First-principles data

SrPd₂Bi [R3̄m] by r²SCAN+rVV10 => unscreened Drude plasma frequency ħω_p 4.57 eV, minimum principal-axis bare plasma energy ħω_p,min 1.96 eV, energy of the lowest plasmon mode 10.37 eV, Q_LSP (−ε′/ε″) at 633 nm 0.41, solar-weighted absorptance of an optically thick sample 47 %, light transmittance τ_v of a 10 nm layer 48 %
ScRh₃B₄ [P6₃/m] by r²SCAN => unscreened Drude plasma frequency ħω_p 1.89 eV, minimum principal-axis bare plasma energy ħω_p,min 1.43 eV, energy of the lowest plasmon mode 11.28 eV, solar-weighted absorptance of an optically thick sample 48 %, light transmittance τ_v of a 10 nm layer 19 %, energy width ΔE of the hyperbolic window 0.00 eV
NbFe₄Cu [F4̄3m] by r²SCAN => unscreened Drude plasma frequency ħω_p 3.32 eV, energy of the lowest plasmon mode 11.29 eV, solar-weighted absorptance of an optically thick sample 38 %, light transmittance τ_v of a 10 nm layer 18 %, avg. Im ε_inter for λ from 800 to 2500 nm 52
La₆FeSn₂ [Fm3̄m] by r²SCAN => unscreened Drude plasma frequency ħω_p 2.95 eV, energy of the lowest plasmon mode 9.62 eV, solar-weighted absorptance of an optically thick sample 45 %, light transmittance τ_v of a 10 nm layer 22 %, avg. Im ε_inter for λ from 800 to 2500 nm 34
Mg₃InGa₇ [Cmcm] by r²SCAN => unscreened Drude plasma frequency ħω_p 4.64 eV, minimum principal-axis bare plasma energy ħω_p,min 3.47 eV, energy of the lowest plasmon mode 13.07 eV, Q_LSP (−ε′/ε″) at 633 nm 0.63, solar-weighted absorptance of an optically thick sample 24 %, light transmittance τ_v of a 10 nm layer 11 %
Ni₅CuSb₂ [I4/mmm] by r²SCAN => unscreened Drude plasma frequency ħω_p 4.65 eV, minimum principal-axis bare plasma energy ħω_p,min 4.56 eV, energy of the lowest plasmon mode 16.58 eV, Q_LSP (−ε′/ε″) at 633 nm 0.40, solar-weighted absorptance of an optically thick sample 41 %, light transmittance τ_v of a 10 nm layer 32 %
La₄Zn [I4/mmm] by r²SCAN => unscreened Drude plasma frequency ħω_p 3.64 eV, minimum principal-axis bare plasma energy ħω_p,min 2.35 eV, energy of the lowest plasmon mode 9.49 eV, Q_LSP (−ε′/ε″) at 633 nm 0.29, solar-weighted absorptance of an optically thick sample 36 %, light transmittance τ_v of a 10 nm layer 20 %
TiRhPdIn [I-4m2] by r²SCAN => unscreened Drude plasma frequency ħω_p 1.79 eV, minimum principal-axis bare plasma energy ħω_p,min 1.50 eV, energy of the lowest plasmon mode 12.02 eV, solar-weighted absorptance of an optically thick sample 46 %, light transmittance τ_v of a 10 nm layer 20 %, energy width ΔE of the hyperbolic window 0.00 eV
ZrTa₅ [Cmmm] by r²SCAN => unscreened Drude plasma frequency ħω_p 6.75 eV, minimum principal-axis bare plasma energy ħω_p,min 6.13 eV, energy of the lowest plasmon mode 20.68 eV, Q_LSP (−ε′/ε″) at 633 nm 0.99, solar-weighted absorptance of an optically thick sample 31 %, light transmittance τ_v of a 10 nm layer 48 %
Ni₅RhIn₃Sn₃ [Pmm2] by r²SCAN => unscreened Drude plasma frequency ħω_p 4.75 eV, minimum principal-axis bare plasma energy ħω_p,min 2.74 eV, energy of the lowest plasmon mode 12.72 eV, Q_LSP (−ε′/ε″) at 633 nm 0.46, solar-weighted absorptance of an optically thick sample 40 %, light transmittance τ_v of a 10 nm layer 37 %
MgNiPd₂ [P4/mmm] by r²SCAN => unscreened Drude plasma frequency ħω_p 3.30 eV, minimum principal-axis bare plasma energy ħω_p,min 3.22 eV, Q_LSP (−ε′/ε″) at 633 nm 0.67, solar-weighted absorptance of an optically thick sample 33 %, light transmittance τ_v of a 10 nm layer 28 %, energy width ΔE of the hyperbolic window 0.00 eV
Ba2LaIn2Sb4 [C2/m] by r²SCAN+rVV10 => unscreened Drude plasma frequency ħω_p 2.13 eV, minimum principal-axis bare plasma energy ħω_p,min 1.24 eV, energy of the lowest plasmon mode 11.15 eV, solar-weighted absorptance of an optically thick sample 60 %, light transmittance τ_v of a 10 nm layer 32 %, energy width ΔE of the hyperbolic window 0.00 eV
Rh₈AuB₅ [C2/m] by r²SCAN => unscreened Drude plasma frequency ħω_p 4.61 eV, minimum principal-axis bare plasma energy ħω_p,min 3.95 eV, energy of the lowest plasmon mode 19.47 eV, Q_LSP (−ε′/ε″) at 633 nm 0.23, solar-weighted absorptance of an optically thick sample 40 %, light transmittance τ_v of a 10 nm layer 31 %
La₂NiTe [R3̄m] by r²SCAN+rVV10 => unscreened Drude plasma frequency ħω_p 2.12 eV, minimum principal-axis bare plasma energy ħω_p,min 1.47 eV, energy of the lowest plasmon mode 13.26 eV, solar-weighted absorptance of an optically thick sample 57 %, light transmittance τ_v of a 10 nm layer 34 %, energy width ΔE of the hyperbolic window 0.00 eV
WMoNiRu [Pmmm] by r²SCAN => unscreened Drude plasma frequency ħω_p 6.16 eV, minimum principal-axis bare plasma energy ħω_p,min 6.00 eV, energy of the lowest plasmon mode 9.97 eV, Q_LSP (−ε′/ε″) at 633 nm 0.04, solar-weighted absorptance of an optically thick sample 33 %, light transmittance τ_v of a 10 nm layer 11 %
Sr2Zn2GeSi [P-6m2] by r²SCAN => unscreened Drude plasma frequency ħω_p 1.59 eV, minimum principal-axis bare plasma energy ħω_p,min 0.80 eV, energy of the lowest plasmon mode 12.01 eV, solar-weighted absorptance of an optically thick sample 54 %, light transmittance τ_v of a 10 nm layer 23 %, energy width ΔE of the hyperbolic window 0.00 eV
Ni₃Ga₂S₂ [R3̄m] by r²SCAN => unscreened Drude plasma frequency ħω_p 3.40 eV, minimum principal-axis bare plasma energy ħω_p,min 3.17 eV, energy of the lowest plasmon mode 19.58 eV, solar-weighted absorptance of an optically thick sample 50 %, light transmittance τ_v of a 10 nm layer 34 %, energy width ΔE of the hyperbolic window 0.00 eV
Y3Cu2 [P4/mbm] by r²SCAN => unscreened Drude plasma frequency ħω_p 2.75 eV, minimum principal-axis bare plasma energy ħω_p,min 2.67 eV, energy of the lowest plasmon mode 12.23 eV, Q_LSP (−ε′/ε″) at 633 nm 0.64, solar-weighted absorptance of an optically thick sample 42 %, light transmittance τ_v of a 10 nm layer 38 %
CuAu₂Al₂ [Pmmn] by r²SCAN => unscreened Drude plasma frequency ħω_p 7.26 eV, minimum principal-axis bare plasma energy ħω_p,min 6.33 eV, energy of the lowest plasmon mode 14.12 eV, Q_LSP (−ε′/ε″) at 633 nm 1.8, solar-weighted absorptance of an optically thick sample 25 %, light transmittance τ_v of a 10 nm layer 47 %
BaCa₂Mg₂ [P4/mbm] by r²SCAN => unscreened Drude plasma frequency ħω_p 3.07 eV, minimum principal-axis bare plasma energy ħω_p,min 2.87 eV, energy of the lowest plasmon mode 8.89 eV, Q_LSP (−ε′/ε″) at 633 nm 0.71, solar-weighted absorptance of an optically thick sample 35 %, light transmittance τ_v of a 10 nm layer 46 %
MgZr₉In₂ [P4/mmm] by r²SCAN => unscreened Drude plasma frequency ħω_p 3.02 eV, energy of the lowest plasmon mode 15.71 eV, Q_LSP (−ε′/ε″) at 633 nm 0.24, solar-weighted absorptance of an optically thick sample 38 %, light transmittance τ_v of a 10 nm layer 24 %, energy width ΔE of the hyperbolic window 0.00 eV
La2AgAl4Si3 [P-4m2] by r²SCAN => unscreened Drude plasma frequency ħω_p 3.95 eV, minimum principal-axis bare plasma energy ħω_p,min 3.71 eV, energy of the lowest plasmon mode 14.12 eV, Q_LSP (−ε′/ε″) at 633 nm 0.30, solar-weighted absorptance of an optically thick sample 35 %, light transmittance τ_v of a 10 nm layer 22 %
WFe₅ [P4/mmm] by r²SCAN => unscreened Drude plasma frequency ħω_p 4.72 eV, energy of the lowest plasmon mode 15.98 eV, Q_LSP (−ε′/ε″) at 633 nm 0.05, solar-weighted absorptance of an optically thick sample 38 %, light transmittance τ_v of a 10 nm layer 20 %, energy width ΔE of the hyperbolic window 0.00 eV
Y₈CAs₃Te₃ [R3̄m] by r²SCAN+rVV10 => unscreened Drude plasma frequency ħω_p 2.81 eV, minimum principal-axis bare plasma energy ħω_p,min 2.03 eV, energy of the lowest plasmon mode 15.60 eV, solar-weighted absorptance of an optically thick sample 65 %, light transmittance τ_v of a 10 nm layer 56 %, energy width ΔE of the hyperbolic window 0.00 eV